Calculated properties

Task: estimate the r2SCAN+rVV10 result for (111)-oriented polar orthorhombic Hf0.5Zr0.5O2 (space group Pca2_1) between short-circuited (0001)-oriented ruthenium electrodes (N = 6 cation planes, ordered solid solution, hcp Ru coherently strained to the film, abrupt single-domain slab, P measured from cubic Fm-3m fluorite, one monolayer of Al in place of the top electrode's first plane, polarized away from the top interface) (remark: not checked against measurements).
Answer: normal component of the zero-field polarization for the geometry of the film's central layers, measured from centrosymmetric cubic fluorite 41.6 μC/cm², mid-film electric displacement 44.3 μC/cm², perpendicular strain ε_⊥ at the centre of the film, measured from bulk with the same in-plane lattice 0.0 % and bulk value of the average out-of-plane cation–anion polar shift 0.17 Å

Task: estimate the r2SCAN+rVV10 result for a shorted capacitor of wurtzite Al0.67Sc0.33N (0001) on Mo(110) and under Ru(0001) (8 cation planes thick, ordered alloy with zigzag chains of the rarer cation, bcc Mo and hcp Ru strained to fit the film, abrupt single-domain model, polarized toward the top interface) (remark: not checked against measurements).
Answer: zero-field surface-normal polarization of the local structure at mid-thickness (layered hexagonal P6₃/mmc phase taken as P = 0) 109.8 μC/cm², mid-film electric displacement 111.3 μC/cm², perpendicular strain ε_⊥ at the centre of the film, measured from bulk with the same in-plane lattice 0.4 % and bulk value of the average out-of-plane cation–anion polar shift 0.50 Å

Q: What does r2SCAN+rVV10 give for a shorted capacitor of wurtzite Al0.67Sc0.33N (0001) between Mo(110) electrodes (8 cation planes thick, ordered alloy with zigzag chains of the rarer cation, bcc Mo strained to fit the film, single domain, with In in place of all the outermost cations at its top interface, polarized toward the top interface) (remark: not checked against measurements; an interface reacted)?
A: The zero-field surface-normal polarization of the local structure at mid-thickness (layered hexagonal P6₃/mmc phase taken as P = 0) is 106.2 μC/cm², the mid-film electric displacement is 106.9 μC/cm² and the perpendicular strain ε_⊥ at the centre of the film, measured from bulk with the same in-plane lattice is 0.2 %.

Q: What does r2SCAN+rVV10 give for a slab of Pca2_1 Hf0.5Zr0.5O2(001) in contact on both sides with the Si face of short-circuited CoSi2(001) electrodes (8 cation planes thick, ordered alloy, fluorite-type CoSi2 strained to fit the film, abrupt single-domain model, polarization counted from cubic fluorite, with 1/2 O added for each outermost cation at its top interface, polarized toward the top interface) (remark: not checked against measurements; the electrode is strained by up to 5.1%)?
A: The normal component of the zero-field polarization for the geometry of the film's central layers, measured from centrosymmetric cubic fluorite is 51.0 μC/cm², the mid-film electric displacement is 49.9 μC/cm² and the perpendicular strain ε_⊥ at the centre of the film, measured from bulk with the same in-plane lattice is 0.1 %.

Q: What does r2SCAN+rVV10 give for a shorted capacitor of polar (Pca21) ZrO2 (001) between Mo(110) electrodes (8 cation planes thick, bcc Mo strained to fit the film, abrupt single-domain model, polarization counted from cubic fluorite, with 1 O added for each outermost cation at its top interface, polarized away from the top interface) (remark: not checked against measurements)?
A: The normal component of the zero-field polarization for the geometry of the film's central layers, measured from centrosymmetric cubic fluorite is 50.4 μC/cm², the mid-film electric displacement is 49.6 μC/cm², the perpendicular strain ε_⊥ at the centre of the film, measured from bulk with the same in-plane lattice is 0.0 % and the bulk value of the average out-of-plane cation–anion polar shift is 0.29 Å.

Q: What does r2SCAN+rVV10 give for a shorted Hf0.5Zr0.5O2-based FeCAP (Pca21 phase, (111) orientation) with Pt(111) electrodes (6 cation planes thick, ordered alloy, fcc Pt strained to fit the film, abrupt single-domain model, polarization counted from cubic fluorite, with Y in place of all the outermost cations and 1/2 O removed for each outermost cation at its top interface, polarized toward the top interface) (remark: not checked against measurements; an electrode reconstructed)?
A: The normal component of the zero-field polarization for the geometry of the film's central layers, measured from centrosymmetric cubic fluorite is 35.8 μC/cm², the mid-film electric displacement is 36.9 μC/cm² and the perpendicular strain ε_⊥ at the centre of the film, measured from bulk with the same in-plane lattice is 0.2 %.

Q: What does r2SCAN+rVV10 give for a shorted capacitor of polar (Pca21) ZrO2 (001) between Ti-ended TiN(111) electrodes (8 cation planes thick, rock-salt TiN strained to fit the film, abrupt single-domain model, polarization counted from cubic fluorite, with 1/2 H added for each outermost cation at its top interface, polarized away from the top interface) (remark: not checked against measurements; a band edge is near the Fermi level in r2SCAN+rVV10, so carriers may spill into the film)?
A: The normal component of the zero-field polarization for the geometry of the film's central layers, measured from centrosymmetric cubic fluorite is 48.2 μC/cm² and the mid-film electric displacement is 46.9 μC/cm².